Simulation summary

Within r²SCAN+rVV10, H2 adsorbed on TiN(111) terminated by a NH monolayer that continues the N sublattice (adsorbed as the whole molecule, 1.08 per square nanometre) (remark: an idealized termination) is found to have a closest nonbonded contact between adsorbate H and surface Ti of 3.55 Å and a largest adsorption-induced change in H-H bond length of 0.004 Å.